VMo3S7Se (Cm); LDA (remark: doubtful); electronic DOS in a window of about ±0.4 eV centered on the Fermi energy 0.255 states/eV per atom
pyrite-type PdSe2; PBEsol; electronic DOS in a window of about ±0.4 eV centered on the Fermi energy 0.552 states/eV per atom
Ti8CN3 (C222); LDA; electronic DOS in a window of about ±0.4 eV centered on the Fermi energy 0.513 states/eV per atom
σ-AlTa2; PBE; electronic DOS in a window of about ±0.4 eV centered on the Fermi energy 0.621 states/eV per atom
δ3-MoN; LDA; electronic DOS in a window of about ±0.4 eV centered on the Fermi energy 0.409 states/eV per atom
BaW6O18 (P6mm); PBEsol; electronic DOS in a window of about ±0.4 eV centered on the Fermi energy 0.163 states/eV per atom
W3VSi8 (Immm); SCAN (remark: doubtful: the average over energy may be far from the value at the Fermi level itself, and can even change the other way); electronic DOS in a window of about ±0.4 eV centered on the Fermi energy 0.235 states/eV per atom
beta-brass (CuZn) (Pm-3m); MS2; electronic DOS in a window of about ±0.4 eV centered on the Fermi energy 0.249 states/eV per atom
Fe (Im-3m), no spin; rSCAN; electronic DOS in a window of about ±0.4 eV centered on the Fermi energy 2.678 states/eV per atom
ordered Hf0.5Ti0.5Si (Pmc21); LDA; electronic DOS in a window of about ±0.4 eV centered on the Fermi energy 0.353 states/eV per atom
Mn3SnO (P-4m2); PBE+U; electronic DOS in a window of about ±0.4 eV centered on the Fermi energy 0.212 states/eV per atom; largest local spin magnetic moment μ_spin 4.305 μ_B
NbO2 (C2/m); WC; electronic DOS in a window of about ±0.4 eV centered on the Fermi energy 0.326 states/eV per atom